crystal, space group, theory, result
Mg3Hf2, R-3m, r2SCAN meta-GGA, average Bader charge of Mg 0.37 e; average Bader charge of Hf -0.55 e
tetragonal ScMg4Ag5, P4/mmm, r2SCAN meta-GGA, average Bader charge of Sc 1.55 e; average Bader charge of Mg 1.55 e; average Bader charge of Ag -1.55 e
monoclinic NaLi2Sb3S6, C2/m, r2SCAN meta-GGA, average Bader charge of Na 0.86 e; average Bader charge of Li 0.91 e; average Bader charge of Sb 1.29 e; average Bader charge of S -1.09 e
rhombohedral Ca3Pd7Au2, R-3m, r2SCAN meta-GGA, average Bader charge of Ca 1.43 e; average Bader charge of Pd -0.48 e; average Bader charge of Au -0.46 e
LiSr2(CN2)Br3, Fd-3m, r2SCAN meta-GGA, average Bader charge of Li 0.92 e; average Bader charge of Sr 1.62 e; average Bader charge of C 1.73 e; average Bader charge of N -1.66 e; average Bader charge of Br -0.85 e
CsCoPuCl6, C2, r2SCAN+U, average Bader charge of Cs 0.91 e; average Bader charge of Co 1.29 e; average Bader charge of Pu 2.07 e; average Bader charge of Cl -0.71 e
tetragonal MgHf2Rh3, P4/mmm, r2SCAN meta-GGA, average Bader charge of Mg 1.58 e; average Bader charge of Hf 1.66 e; average Bader charge of Rh -1.63 e
orthorhombic BiCuPdS3, P212121, r2SCAN meta-GGA, average Bader charge of Bi 1.23 e; average Bader charge of Cu 0.57 e; average Bader charge of Pd 0.29 e; average Bader charge of S -0.69 e
tetragonal Mg6RhPd, I4/mmm, r2SCAN meta-GGA, average Bader charge of Mg 0.89 e; average Bader charge of Rh -3.12 e; average Bader charge of Pd -2.24 e
Rb3LaSm2S6, C2/m, r2SCAN+rVV10, average Bader charge of Rb 0.80 e; average Bader charge of La 1.92 e; average Bader charge of Sm 1.96 e; average Bader charge of S -1.37 e
monoclinic Ag2PbCl6, C2/c, r2SCAN+rVV10, average Bader charge of Ag 0.82 e; average Bader charge of Pb 1.35 e; average Bader charge of Cl -0.50 e
tetragonal TiMnRhGa, I-4m2, r2SCAN meta-GGA, average Bader charge of Ti 1.32 e; average Bader charge of Mn 0.25 e; average Bader charge of Rh -1.41 e; average Bader charge of Ga -0.16 e